PBEsol on HSE06 geometries gives Ti on Zr's site next to interstitial O in monoclinic ZrO2 (space group P21/c) (charge -1, spin 1/2, about C1 symmetry, nucleus: Zr with 7 O at 2.06 to 2.28 Å, 3.2 Å from the atom with the most spin) (remark: this charge is never the stable one) a net unpaired spin inside the atomic Voronoi polyhedron of -0.004 electrons.

DFT-HSE06 gives Hf-site Ba adjacent to O-site F in monoclinic hafnium oxide (charge 0, spin 1/2, on the O site with 3 Hf at a mean 2.08 Å, about C1 symmetry, nucleus: Hf with 7 O at 1.98 to 2.36 Å, 2.27 Å from the atom with the most spin) (remark: this charge is never the stable one) a net unpaired spin inside the atomic Voronoi polyhedron of -0.013 electrons, a N$_{s}$↑ − N$_{s}$↓ in the atom's PAW sphere of -0.001 electrons, an integrated p spin density inside the atomic PAW sphere of -0.001 electrons and an integrated d spin density inside the atomic PAW sphere of -0.012 electrons.

DFT-HSE06 gives Zr-site La in ordered Hf$_{0.5}$Zr$_{0.5}$O$_{2}$ (space group Pc) (polar orthorhombic phase, Hf and Zr in alternate (001) planes, charge +1, spin 1, about C1 symmetry, nucleus: Hf with 7 O at 2.02 to 2.27 Å, 8.31 Å from the atom with the most spin) (remark: a lower, rearranged state exists; the defect's images may have set the spin's place) a net unpaired spin inside the atomic Voronoi polyhedron of 0.008 electrons, an integrated p spin density inside the atomic PAW sphere of 0.003 electrons and an integrated d spin density inside the atomic PAW sphere of 0.003 electrons.

DD-PBE0 on HSE06 geometries predicts that Hf on Si's site next to interstitial Na in α-quartz SiO2 (space group P3221) (charge 0, spin 1/2, about C1 symmetry, nucleus: Si with 4 O at 1.58 to 1.64 Å, 3.52 Å from the atom with the most spin) (remark: this charge is never the stable one) has a net unpaired spin inside the atomic Voronoi polyhedron of 0.004 electrons.

r2SCAN on HSE06 geometries predicts that La-site Zr adjacent to an O interstitial in hexagonal lanthanum oxide (space group P$\bar{3}$m1) (charge 0, spin 1/2, about Cs symmetry, nucleus: La with 7 O at 2.33 to 2.91 Å, 5.29 Å from the atom with the most spin) (remark: this charge is never the stable one) has a net unpaired spin inside the atomic Voronoi polyhedron of 0.000 electrons.

PBEsol on HSE06 geometries predicts that Si-site Zn in 3C-silicon carbide (3C polytype, charge +1, spin 3/2, about Td symmetry, nucleus: Si with 4 C at 1.88 to 1.89 Å, 3.59 Å from the atom with the most spin, mean of 6 alike) has a net unpaired spin inside the atomic Voronoi polyhedron of 0.000 electrons.

DFT-HSE06 gives Sn on Ga's site next to a vacancy of As in zinc-blende GaAs (space group F-43m) (charge +1, spin 1/2, about Cs symmetry, nucleus: Sn with 3 As at 2.71 to 2.73 Å, part of the defect, 3.32 Å from the atom with the most spin) (remark: this charge is never the stable one) a net unpaired spin inside the atomic Voronoi polyhedron of 0.088 electrons, a N$_{s}$↑ − N$_{s}$↓ in the atom's PAW sphere of 0.053 electrons, an integrated p spin density inside the atomic PAW sphere of 0.008 electrons and an integrated d spin density inside the atomic PAW sphere of 0.006 electrons.

r2SCAN on HSE06 geometries predicts that Y-site Bi in cubic yttrium oxide (space group Ia$\bar{3}$) (charge +1, spin 1/2, on the Y site with 6 O at a mean 2.28 Å, about S6 symmetry, nucleus: Y with 6 O at 2.22 to 2.37 Å, 3.55 Å from the atom with the most spin, mean of 6 alike) (remark: this charge is never the stable one) has a net unpaired spin inside the atomic Voronoi polyhedron of 0.002 electrons.